At the DFT (PBEsol) level, diffusion of In along the coincidence interface between Cu(111) and Ti-terminated TiN(111) (4:3 lattice match, 30° rotation, strains of -2.4% and -2.4% in TiN) (remark: the same calculation in r2SCAN missed its lab check; an idealized interface) shows an energy barrier for migration along [$\bar{1}$01] of the pair formed by In on a Cu site and a Cu vacancy of 0.78 eV.